DFT results

clean Mo(110) surface, surface Mo atom (bonded to 10 Mo, and to Cl of the adsorbate; level with the adsorbate-free surface's top heavy atom; one of 3 alike) beside reacted HCl (split into Cl (on Mo) and H (on Mo)), adsorbate coverage of 0.89 per nm² by r2SCAN on r2SCAN+rVV10 geometries (remark: other products may be lower) → ground-state Bader charge of Mo 0.11 e, final-state partial charge on Mo from Bader analysis, including the charge of the core hole -0.31 e